r²SCAN on r²SCAN+rVV10 geometries predicts that a surface O atom (bonded to 2 Hf, and to Hf of the adsorbate; accepting an H bond from O; 0.2 Å below the adsorbate-free surface's top heavy atom) beside intact adsorbed Hf(NMe2)4 on hydroxylated (001) surface of monoclinic HfO2 with 7.6 bridging OH groups per nm² (coverage 0.95 per nm²) (remark: at best metastable, as a reacted form is lower) has a ground-state q_Bader(O) of -1.32 e and a Bader charge on core-ionised O, counting the hole's positive charge of -0.80 e.
r²SCAN predicts that Ga on Zr's site next to a vacancy of O in monoclinic ZrO2 (P21/c) (charge -3, on the O site with 3 Zr at 2.05 to 2.16 Å) has a Bader effective charge of an individual O atom at a distance of 2.1 Å from the defect center of -1.30 e, a Bader effective charge of an individual O atom at a distance of 2.4 Å from the defect center of -1.33 e, a Bader effective charge of an individual O atom at a distance of 2.5 Å from the defect center of -1.25 e, a Bader effective charge of an individual Zr atom at a distance of 2.7 Å from the defect center of 2.49 e, a Bader effective charge of an individual O atom at a distance of 2.8 Å from the defect center of -1.30 e and a Bader effective charge of an individual Zr atom at a distance of 2.9 Å from the defect center of 2.29 e.